Relaxed structures from a DFT study of the aqueous oxidation of the Si-Si bond of SiH(OH)2-SiH3 (a cluster model of silicon) by H2SO5; 3 further explicit waters, its parts already together

They can include metastable forms and fragments. Learned potentials proposed many of the starting structures.

The reactants' complex (14 H, 10 O, 1 S and 2 Si atoms, singlet), relaxed in B3LYP-D4 in a continuum of water:
27
pbc="F F F"
O -1.588 -0.953 -1.058
Si -0.605 -0.366 -2.288
O 0.98 -0.335 -1.824
Si -1.331 1.773 -2.949
O -0.624 1.116 1.021
O 0.281 2.073 1.594
S 1.846 1.717 1.154
O 2.127 0.406 1.721
O 1.86 1.729 -0.304
O 2.525 2.825 1.783
O 1.852 -1.959 0.28
O -0.521 -2.45 0.878
O -0.885 -0.825 2.91
H -2.036 -0.298 -0.497
H -0.674 -1.407 -3.334
H -1.71 -0.868 3.421
H -0.481 2.263 -4.065
H -1.224 2.718 -1.808
H -2.745 1.723 -3.405
H -0.732 0.455 1.757
H 1.299 0.433 -1.288
H 0.512 -2.305 0.661
H 1.689 -1.56 -0.604
H -0.704 -1.907 1.708
H -0.998 -1.974 0.133
H -0.167 -0.852 3.564
H 2.051 -1.174 0.841

The products' complex (14 H, 10 O, 1 S and 2 Si atoms, singlet), relaxed in B3LYP-D4 in a continuum of water:
27
pbc="F F F"
O 0.103 0.087 -1.505
Si -0.476 1.597 -1.25
O 0.437 2.211 -0.009
Si -3.273 1.234 0.23
O -2.029 1.445 -0.835
O -1.008 -1.03 1.619
S -0.907 -2.311 0.895
O -1.246 -1.99 -0.625
O 0.457 -2.841 0.924
O -1.924 -3.267 1.28
O 2.732 -0.323 -1.71
O 2.656 -1.117 0.944
O 1.054 0.53 1.935
H 1.082 -0.065 -1.629
H -0.364 2.463 -2.43
H 0.364 3.149 0.232
H -4.362 2.156 -0.17
H -3.753 -0.162 0.159
H -2.823 1.56 1.602
H 1.819 -0.087 1.537
H -0.692 -1.223 -0.972
H 3.014 -0.981 -2.367
H 3.246 0.477 -1.912
H 2.791 -0.852 0.003
H 1.991 -1.842 0.901
H 0.878 1.246 1.252
H 0.233 -0.065 1.902

The reactants' complex (14 H, 10 O, 1 S and 2 Si atoms, singlet), relaxed in B3LYP-D4 in a continuum of water:
27
pbc="F F F"
O -2.054 0.732 1.36
Si -0.712 -0.062 0.621
O -1.34 -0.725 -0.738
Si 0.893 1.613 0.248
O 1.629 -1.342 -0.359
O 1.57 -2.29 -1.437
S 1.53 -1.502 -2.91
O 0.285 -0.736 -2.901
O 1.523 -2.655 -3.784
O 2.716 -0.673 -2.958
O -2.976 2.894 0.469
O -3.673 -0.373 2.916
O 4.215 -1.201 0.122
H -2.448 1.626 0.987
H -0.414 -1.072 1.654
H -2.289 3.582 0.485
H 0.399 2.905 0.795
H 2.158 1.261 0.939
H 1.14 1.773 -1.204
H 2.619 -1.292 -0.17
H -0.782 -0.747 -1.553
H -3.234 2.815 -0.465
H -3.244 -0.665 3.738
H -2.724 0.25 2.01
H -4.06 -1.177 2.53
H 4.608 -2.076 0.273
H 4.666 -0.863 -0.669

The products' complex (14 H, 10 O, 1 S and 2 Si atoms, singlet), relaxed in B3LYP-D4 in a continuum of water:
27
pbc="F F F"
O -1.722 0.037 0.488
Si -0.252 -0.777 0.18
O 0.461 -0.019 -1.069
Si 1.624 0.077 2.613
O 0.571 -0.617 1.545
O 2.298 -2.572 -0.364
S 3.409 -1.735 -0.816
O 2.815 -0.841 -2.017
O 4.489 -2.471 -1.458
O 3.863 -0.798 0.208
O -1.019 1.2 -2.838
O -3.357 0.584 -1.391
O -1.985 1.656 2.328
H -2.416 0.235 -0.25
H -0.617 -2.165 -0.099
H -0.088 0.452 -1.779
H 2.597 -0.942 3.057
H 2.305 1.228 1.982
H 0.831 0.547 3.773
H -3.919 -0.157 -1.673
H 1.937 -0.466 -1.724
H -0.982 0.78 -3.712
H -1.928 1.033 -2.507
H -1.822 0.743 1.299
H -3.968 1.307 -1.17
H -1.735 1.265 3.183
H -1.392 2.417 2.21

An intermediate (14 H, 10 O, 1 S and 2 Si atoms, singlet), relaxed in B3LYP-D4 in a continuum of water:
27
pbc="F F F"
O -1.847 1.354 1.613
Si -0.055 0.146 1.839
O 0.606 1.265 0.763
Si -1.347 -1.609 0.95
O 1.427 -0.77 2.168
O 1.74 -1.481 0.934
S 3.195 -0.991 0.303
O 3.151 0.466 0.286
O 3.076 -1.614 -1.008
O 4.226 -1.539 1.154
O -0.224 1.292 -1.655
O -2.768 1.223 -1.008
O 0.881 -0.801 -2.611
H -1.715 2.282 1.872
H -0.161 0.584 3.243
H 0.116 1.339 -0.688
H -2.768 -1.503 1.374
H -1.314 -1.579 -0.535
H -0.821 -2.919 1.411
H -3.299 0.435 -1.212
H 1.576 1.141 0.629
H 0.188 0.437 -2.066
H -1.223 1.198 -1.567
H -2.236 1.387 0.703
H -3.293 1.977 -1.323
H 1.656 -1.075 -2.07
H 1.233 -0.646 -3.502
